DFT results

amorphous Zr67Cu33 by r²SCAN (remark: a learned potential made the glass; this method failed its lab check) → total thermal conductivity (T = 600 K) 9.98 W m⁻¹ K⁻¹
a-FeWBC (atomic ratio Fe:W:B:C = 66:15:10:9) by r²SCAN (remark: a learned potential made the glass) → mass density ρ$_{m}$ 9.83 g/cm³
melt-quenched amorphous GeTeSe (atomic ratio Ge:Te:Se = 33:35:32) by r²SCAN (remark: a learned potential made the glass) → static dielectric constant 16.709
amorphous Si31Ge20Te49 by r2SCAN+rVV10 (remark: a learned potential made the glass) → mass density ρ$_{m}$ 4.56 g/cm³
melt-quenched amorphous Al$_{24.6}$B$_{7.9}$Si$_{4.4}$Ca$_{2.8}$O$_{60.3}$ by r2SCAN+rVV10 (remark: a learned potential made the glass) → optical relative permittivity ε$_{opt}$ 2.64, static dielectric constant 7.43
melt-quenched amorphous SiAsSe (atomic ratio Si:As:Se = 7:9:84) by a learned potential → dens. 3.920 g/cm³, atomic number density 31.459 atoms/nm³, mean coordination number 2.233
melt-quenched amorphous La$_{35.6}$Al$_{4.4}$O$_{60}$ by r2SCAN+rVV10 (remark: a learned potential made the glass) → mass density ρ$_{m}$ 6.00 g/cm³
melt-quenched amorphous Si$_{31.7}$Mg$_{2.4}$O$_{65.9}$ by r²SCAN (remark: a learned potential made the glass) → E$_{form}$ -2.902 eV/atom
melt-quenched amorphous Sn$_{16.4}$Si$_{6.6}$W$_{6.3}$Ga$_{2.2}$O$_{68.4}$ by r2SCAN with HSE06's shift (remark: a learned potential made the glass) → computed Tauc gap 3.721 eV, refractive index at 633 nm 1.889
melt-quenched amorphous GeTeS (atomic ratio Ge:Te:S = 38:15:47) by r²SCAN (remark: a learned potential made the glass) → static dielectric constant 11.696
amorphous HfSiO4, Ag on Hf's site, mean over sites by HSE06 (remark: this method missed its lab check; a learned potential made the glass) → ε$_{vert}$(-2→-3) − E$_{VBM}$ 4.23 eV, vertical (Franck–Condon) -2 → -3 transition level below the CBM 1.71 eV, ε$_{vert}$(-3→-2) − E$_{VBM}$ 1.27 eV, vertical (Franck–Condon) -3 → -2 transition level below the CBM 4.65 eV
melt-quenched amorphous Si$_{20.8}$Al$_{11.3}$Ti$_{3.2}$O$_{64.8}$ by r²SCAN (remark: a learned potential made the glass) → static dielectric constant 5.736
amorphous Al65Y27Si8 oxynitride with 11% N by r²SCAN (remark: a learned potential made the glass) → static dielectric constant 10.504
amorphous Zn50In39Sn11 oxide by r2SCAN+rVV10 (remark: a learned potential made the glass) → average Born effective charge of In 3.19 e, average Born effective charge of O -2.09 e, average Born effective charge of Sn 3.87 e, average Born effective charge of Zn 2.14 e
melt-quenched amorphous Hf$_{24.7}$Al$_{12.2}$O$_{54.3}$N$_{8.8}$ by r2SCAN+rVV10 (remark: a learned potential made the glass) → harmonic c$_{V}$ at 500 K 0.381 kJ/(kg K), harmonic c$_{V}$ at 600 K 0.396 kJ/(kg K)
melt-quenched amorphous GeSbTeSe (atomic ratio Ge:Sb:Te:Se = 28:19:26:27) by r2SCAN with HSE06's shift (remark: a learned potential made the glass; this method failed a lab check: Tauc gap, between like materials) → computed Tauc gap 0.741 eV
melt-quenched amorphous Zr$_{17.3}$Al$_{9.7}$Hf$_{5.5}$Nb$_{2.1}$O$_{65.4}$ by r2SCAN+rVV10 (remark: a learned potential made the glass) → Cahill-Pohl lower limit to the thermal conductivity at 300 K 1.1 W m⁻¹ K⁻¹, Cahill-Pohl lower limit to the thermal conductivity at high T 1.3 W m⁻¹ K⁻¹, longitudinal speed of sound 5.89 km/s, transverse sound velocity 3.08 km/s
melt-quenched amorphous AsSbSe (atomic ratio As:Sb:Se = 15:19:66) by r2SCAN+rVV10 (remark: a learned potential made the glass; this method failed its lab check; its conductivities tend to be low) → Allen–Feldman thermal conductivity κ$_{AF}$ at T = 600 K 0.158 W m⁻¹ K⁻¹
amorphous Ta74Ge17Ti9 oxide by r2SCAN+rVV10 (remark: a learned potential made the glass; this method failed its lab check; its conductivities tend to be low) → Allen–Feldman thermal conductivity κ$_{AF}$ at T = 600 K 0.777 W m⁻¹ K⁻¹
glassy TiO2–Nb2O5–Sc2O3–ZrO2 (74.3 mol% TiO2, 13.8 mol% Nb2O5, 6 mol% Sc2O3, 6 mol% ZrO2) by r2SCAN+rVV10 (remark: a learned potential made the glass; this method failed its lab check; its conductivities tend to be low) → Allen–Feldman thermal conductivity κ$_{AF}$ at T = 600 K 1.31 W m⁻¹ K⁻¹
melt-quenched amorphous Ta$_{18.4}$Al$_{5.6}$Zr$_{5.6}$Si$_{1.6}$O$_{68.8}$ by r2SCAN+rVV10 (remark: a learned potential made the glass) → optical relative permittivity ε$_{opt}$ 3.99, static dielectric constant 15.6
melt-quenched amorphous GeTeSe (atomic ratio Ge:Te:Se = 20:32:48) by r2SCAN+rVV10 (remark: a learned potential made the glass; this method failed its lab check; its conductivities tend to be low) → Allen–Feldman thermal conductivity κ$_{AF}$ at T = 100 K 0.118 W m⁻¹ K⁻¹, Allen–Feldman thermal conductivity κ$_{AF}$ at T = 150 K 0.123 W m⁻¹ K⁻¹, Allen–Feldman thermal conductivity κ$_{AF}$ at T = 200 K 0.125 W m⁻¹ K⁻¹, Allen–Feldman thermal conductivity κ$_{AF}$ at T = 250 K 0.126 W m⁻¹ K⁻¹, Allen–Feldman thermal conductivity κ$_{AF}$ at T = 400 K 0.127 W m⁻¹ K⁻¹, Allen–Feldman thermal conductivity κ$_{AF}$ at T = 500 K 0.127 W m⁻¹ K⁻¹
melt-quenched amorphous Ga$_{21.1}$Zn$_{11.4}$In$_{9.7}$O$_{57.7}$ by r2SCAN+rVV10 (remark: a learned potential made the glass) → optical relative permittivity ε$_{opt}$ 3.95, static dielectric constant 14.5
melt-quenched amorphous Al$_{30.8}$Ca$_{6.7}$B$_{4.6}$O$_{53.8}$N$_{4}$ by r2SCAN+rVV10 (remark: a learned potential made the glass) → dens. 2.948 g/cm³, modulus of elasticity in tension 116.232 GPa, average cation coordination 4.537, bond length (mean) 1.910 angstrom, E$_{form}$ -3.035 eV/atom
melt-quenched amorphous Hf$_{28.6}$Si$_{3.4}$Al$_{1.7}$O$_{66.4}$ by r2SCAN+rVV10 (remark: a learned potential made the glass) → harmonic c$_{V}$ at 500 K 0.348 kJ/(kg K), harmonic c$_{V}$ at 600 K 0.361 kJ/(kg K)
melt-quenched amorphous Ta$_{15.9}$Ti$_{9.2}$Al$_{6.7}$O$_{68.2}$ by r2SCAN+rVV10 (remark: a learned potential made the glass; this method failed its lab check; its conductivities tend to be low) → Allen–Feldman thermal conductivity κ$_{AF}$ at T = 600 K 0.932 W m⁻¹ K⁻¹
amorphous Al41Hf20Te39 oxide by r2SCAN+rVV10 (remark: a learned potential made the glass) → dens. 5.512 g/cm³, modulus of elasticity in tension 88.045 GPa, average cation coordination 4.682, bond length (mean) 1.938 angstrom, E$_{form}$ -2.441 eV/atom
melt-quenched amorphous Hf$_{20.2}$Al$_{12.8}$Zr$_{2.5}$O$_{64.5}$ by r2SCAN+rVV10 (remark: a learned potential made the glass) → Cahill-Pohl lower limit to the thermal conductivity at 300 K 1.0 W m⁻¹ K⁻¹, Cahill-Pohl lower limit to the thermal conductivity at high T 1.2 W m⁻¹ K⁻¹, longitudinal speed of sound 5.31 km/s, transverse sound velocity 2.81 km/s
amorphous As22Se61Te17 by r2SCAN+rVV10 (remark: a learned potential made the glass) → harmonic c$_{V}$ at 100 K 0.214 kJ/(kg K), harmonic c$_{V}$ at 150 K 0.248 kJ/(kg K), harmonic c$_{V}$ at 200 K 0.264 kJ/(kg K), harmonic c$_{V}$ at 250 K 0.272 kJ/(kg K), harmonic c$_{V}$ at 300 K 0.277 kJ/(kg K), harmonic c$_{V}$ at 400 K 0.282 kJ/(kg K)
amorphous Ta51Si19Al15Ti15 oxide by r2SCAN+rVV10 (remark: a learned potential made the glass) → Cahill-Pohl lower limit to the thermal conductivity at 300 K 0.86 W m⁻¹ K⁻¹, Cahill-Pohl lower limit to the thermal conductivity at high T 0.94 W m⁻¹ K⁻¹, longitudinal speed of sound 4.45 km/s, transverse sound velocity 2.53 km/s
amorphous Mo72Ti16Si12 by r²SCAN (remark: a learned potential made the glass; this method failed its lab check) → thermal conductivity k at 300 K 6.29 W m⁻¹ K⁻¹, 300 K electronic heat conductivity λ$_{e}$ 5.57 W m⁻¹ K⁻¹, lattice thermal conductivity κ$_{L}$ at 300 K 0.72 W m⁻¹ K⁻¹
amorphous Sn38In36Ga26 oxide by r2SCAN+rVV10 (remark: a learned potential made the glass) → average Born effective charge of Ga 3.00 e, average Born effective charge of In 3.34 e, average Born effective charge of O -2.07 e, average Born effective charge of Sn 4.05 e